Calculated properties

Task: estimate the DD-r2SCAN result for the (As_Si–Mg_Si) defect complex in 4H-SiC (space group P6_3mc) (energetically preferred configuration in each charge state) (remark: its two charges lie on unlike sites or axes; not checked against measurements).
Answer: (1+/0) CTL above the VBM 0.54 eV, dε(+1/0)/dP, referenced to the VBM 0 meV/GPa and pressure coefficient of EC − ε(+1/0) 3 meV/GPa

Q: What does a mean-field microkinetic model on rev-vdW-DF2 (worse than guessing on published processes) give for thermal ALD of Ni on Ni(111) using sequential pulses of Ni(acac)2, O2 and NH3 (doses: 10 Pa for 2 s then 100 Pa for 10 s then 100 Pa for 10 s, with 5 s purges, acac: acetylacetonate) (remark: this model missed its lab check; may miss an oxide, with no Hubbard U; the model has no sink for the precursor's carbon, so any that stays limits growth; no sign that the precursor is stable; saturation is unsure, as dense layers rebuild the surface; the precursor may go on decomposing, so the real window may end far lower; the film may be impure)?
A: The T_max of the ALD window (temperature scan from 50 to 400 °C) is 400 °C.

Q: What does DD-PBE0 on HSE06 geometries give for the Fe_Hf defect in hafnon (HfSiO4) (charge 0, spin 3, about C1 symmetry, nucleus: Fe with 6 O at 1.99 to 2.14 Å, part of the defect and with the most spin) (remark: the ground state is unsure)?
A: The N↑ − N↓ in the atom's Voronoi cell is 4.376 electrons.

Task: estimate the r2SCAN+rVV10 result for the etch step (*Si)GeH2(OH) + HF(g) + H2O(g) → *SiH + GeH2F(OH)(g) + H2O(g) (HF breaking the last Ge-Si back bond, with H2O as the proton's relay) on Si(111), with one H on each top Si atom (1.15 nm² cell) (remark: this method missed its lab check on barriers; a higher saddle may lie on the way; a lower path may exist; the reference surface relaxed to a lower form; the saddle covers only part of the step).
Answer: activation energy from the adsorbed state 1.90 eV, relative TS energy (separated reactants = 0) 0.88 eV and activation energy of the reverse reaction starting from the adsorbed products 1.61 eV

Task: estimate the LAK on r2SCAN geometries result for an O atom (bonded to 2 In and 2 Zn; to 2 In and 1 Zn without the defect; 3.96 Å from the defect) at an O vacancy (charge +2; the missing O was bonded to 1 In, 1 Ga and 2 Zn; nearest metals Zn at 2.2 Å, Zn at 2.4 Å, Ga at 2.5 Å, In at 2.6 Å and Ga at 3.5 Å) in amorphous InGaZnO4 (remark: such values missed their lab check; a learned potential made the glass).
Answer: C_Q (e²qQ/h) of ¹⁷O -3.28 MHz

Q: What does harmonic transition-state theory on optB88-vdW//rev-vdW-DF2 give for N2H4* → 2 NH2* on O-precovered Ru(0001) (5.9 O/nm²) (slab cell with a surface area of 1.02 nm²) (remark: the same calculation in rev-vdW-DF2 missed its lab check on clean surfaces' barriers)?
A: The log10(k1/s⁻¹), forward step, T = 200 °C is 10.0, the log10(k1/s⁻¹), forward step, T = 300 °C is 10.6, the log10(k1/s⁻¹), forward step, T = 400 °C is 10.9 and the log10(k_rev/s⁻¹) at 300 °C, per site at unit coverages is 0.9.

Task: estimate the r2SCAN on HSE06 geometries result for the (Ge_Si–Sn_Si) defect complex in α-quartz SiO2 (charge -1, spin 1/2, about C1 symmetry, nucleus: Ge with 4 O at 1.71 to 1.75 Å, part of the defect, 3.0 Å from the atom with the most spin) (remark: a lower, rearranged state exists; the isotropic part lacks core polarization).
Answer: ⁷³Ge isotropic HF parameter a -0.44 MHz and ⁷³Ge dipolar hyperfine constant T (A∥ = a_iso + 2T) 0.31 MHz

Q: What does transition-state theory on r2SCAN+rVV10 with PBEsol's prefactor give for an isolated Pt adatom on Rh(111) under 3% biaxial compressive strain (remark: not checked against measurements; the slab's magnetism may be an artefact)?
A: The hopping rate per path in the easiest direction at 25 °C is 8.1e+08 s⁻¹, the hopping rate per path in the easiest direction at 100 °C is 3.7e+09 s⁻¹, the hopping rate per path in the easiest direction at 250 °C is 2.1e+10 s⁻¹ and the hopping rate per path in the easiest direction at 400 °C is 5.4e+10 s⁻¹.

Task: estimate the r2SCAN ΔSCF on r2SCAN+rVV10 geometries result for a Si atom (in C4H13N2Si; bonded to H and 2 N, and to O of the surface) of reacted SiH(NMe2)3 (split into C4H13N2Si (on Hf and O) and C2H6N (on Hf)) on bare monoclinic HfO2(001) (coverage 0.95 per nm²) (remark: its lab check passed, but had no case like this; the surface is metastable, as it has a lower form; other products may be lower).
Answer: Si 2p3/2 BE (vs. E_vac of the adsorbate-free surface, one-point calibration to experiment) 106.74 eV

Q: What does DFT (r2SCAN) give for Bi in solid solution in MoC (space group P-6m2) (rich limits from the elemental reference phases or the onset of spontaneous vacancy formation, neglecting secondary compound phases) (remark: this method missed its lab check)?
A: The activation energy for C-vacancy-mediated diffusion at equilibrium under Mo-rich conditions, referenced to the most stable site is 6.80 eV and the activation energy for C-vacancy-mediated diffusion at equilibrium under C-rich conditions, referenced to the most stable site is 8.09 eV.

Task: estimate the ωB97M-V/SMD//B3LYP-D4 result for the second transition state in the aqueous cleavage of the Sn-O bond of SnF3-OSi(OH)3 (a cluster model of a silicate of Sn) by H2O2 (keeping its O-O bond) (3 further explicit waters, etchant at 1 mol/L, a path on which the metal first binds the new group; at this point: 2 H transfers).
Answer: Sn-O WBO (bond to leaving group) 0.39, central Sn atomic charge (IAO) 2.08 e and leaving O atom charge (IAO) -0.93 e

Q: What does ωB97M-V//ωB97X-D3(BJ) give for the reactant complex of the gas-phase abstraction Ru(Me-amd)2(CO)2 + OH → Ru(CH3NC(CH2)NCH3)(Me-amd)(CO)2 + H2O (doublet; Me-amd: N,N'-dimethylacetamidinate) (remark: not checked against measurements)?
A: The enthalpy relative to the separated reactants at 298 K is -31.0 kJ/mol.

Task: estimate the optB88-vdW//rev-vdW-DF2 result for the reaction SiH3N(CH3)2* → SiH2N(CH3)2* + H* on Si-terminated CoSi2(111) precovered with 3.6 CO per nm² (1.12 nm² cell) (remark: the same calculation in rev-vdW-DF2 missed its lab check on clean surfaces' barriers).
Answer: activation barrier relative to the adsorbed reactant 0.69 eV

Task: estimate the RPBE ΔSCF on r2SCAN+rVV10 geometries result for a C atom (bonded to H and 2 C, and to Ni of the surface) of adsorbed MgCp2 (with a ligand detached from its metal) on clean NiAl(110) surface (surface concentration Γ = 1.08 nm⁻²) (remark: not checked against measurements; partly dissociated, with a bond stretched by over 18%).
Answer: core-level C 1s binding-energy shift (relative to C bonded to H, 2 C and Mg in gaseous MgCp2, after adding the adsorbate-free surface's work function) -1.24 eV

Q: What does HSE06 ΔSCF on r2SCAN+rVV10 geometries give for a C atom (in C5HF6O2, which has no bond to the surface; bonded to 3 F and C; one of 2 alike) of reacted hexafluoroacetylacetone (enol) (split into C5HF6O2 (with no bond to the surface) and H (on N)) on NH2/NH3-terminated AlN(0001) (3:1, one adsorbate on each top Al atom) (surface concentration Γ = 1.00 nm⁻²) (remark: not checked against measurements; the slab has an unscreened polarization field; other products may be lower)?
A: The C 1s BE shift relative to the free Hhfac molecule (C bonded to 3 F and C), 2-atom average is -3.08 eV.

Q: What does r2SCAN-D4//ωB97X-D3(BJ) give for the gas-phase abstraction Ru(cod)(CO)3 + NH2 → Ru(cyclo[CH2CH2CHCHCH2CHCHCH])(CO)3 + NH3 (cod: 1,5-cyclooctadiene) (remark: the same calculation in ωB97M-V missed its lab check on transition metals' reaction enthalpies)?
A: The ΔH_rxn at 298 K is -93.5 kJ/mol.

Q: What does DD-r2SCAN + one-dimensional multiphonon theory with HSE06 coupling give for the Tc_In defect in bixbyite In2O3 (In site with O coordination number 6 and average bond distance 2.19 Å, supercell moment 1 μB for charge +3, 2 μB for charge +2) (remark: from an extrapolated curve; other routes probably dominate; depends on where the coupling is taken; such values missed their lab check badly, and real capture can be far faster)?
A: The electron capture cross section by direct multiphonon emission at 300 K for the defect in charge state +3 is 4.8e-20 cm².

Q: What does optB86b-vdW on r2SCAN geometries give for Mn on Al's site in OsAl (space group Pm-3m) (rich limits set by the pure elements or spontaneous vacancies, ignoring other compounds) (remark: not checked against measurements)?
A: The solution energy of Mn under Os-rich conditions, relative to bulk Mn is -0.14 eV and the solution energy of Mn under Al-rich conditions, relative to bulk Mn is 0.60 eV.

Task: estimate the RPBE result for Cl diffusing along the Σ11 (113)[1-10] STGB of fcc Ir (remark: the same calculation in r2SCAN missed its lab check).
Answer: E_segr vs the solute in its ground-state site in bulk Ir (<0 = bound) -1.02 eV

Task: estimate the rev-vdW-DF2 result for H2(ads) on RuAl(100) (Al-term., 7.4 CH3/nm² preadsorbed) (slab cell with a surface area of 1.07 nm²) (remark: this method missed its lab check on clean surfaces; a stray imaginary mode, so a lower structure may lie near).
Answer: E_ads (negative if bound) -0.05 eV and ΔΔE_ads vs. clean surface (positive = weaker binding) 0.00 eV

Task: estimate the RPBE result for W self-diffusion in bulk W (remark: the same calculation in r2SCAN missed its lab check).
Answer: activation enthalpy of diffusion, including any defect formation enthalpy 4.88 eV

Task: estimate the HSE06 ΔSCF on r2SCAN+rVV10 geometries result for a Cl atom (bonded to Si, and to Zr of the surface; Cl-Si 2.20 Å, Cl-surface Zr 2.71 Å) of intact adsorbed SiHCl3 on clean monoclinic ZrO2(-111) surface (surface concentration Γ = 0.75 nm⁻²) (remark: not checked against measurements; at best metastable, as a reacted form is lower).
Answer: Cl 2p3/2 XPS chemical shift referenced to the Cl atom bonded to Si in the free SiHCl3 molecule -2.05 eV

Task: estimate the DFT (r2SCAN) result for the Pd_Al defect in Ti2AlN (space group P6_3/mmc).
Answer: net Bader charge of palladium -1.90 e, Pd magnetic moment 0 μB, defect relaxation volume 1.0 Å3, minimum Pd-Ti distance 2.85 angstrom and minimum Pd-Al distance 2.89 angstrom

Q: What does r2SCAN+rVV10 give for the band of the Al-O stretch of O bonded to Al, C and two Mo (mixed with the skeletal bend at O bonded to Al, C and two Mo; skeletal bend at Mo bonded to Al, 10 Mo and O; the higher in wavenumber of 2 such; one mode per cell) at the reacting site after the step AlMe2(OiPr) → AlMe(OiPr)* + Me* on bare Mo(110) (1.1 nm² cell) (remark: the product may have lower forms)?
A: The average length of the stretching bonds is 1.867 angstrom, the interatomic force constant along the bond axis, from the Cartesian Hessian is 7.9 eV/Å² and the assigned motion's contribution to the vibrational band is 21 %.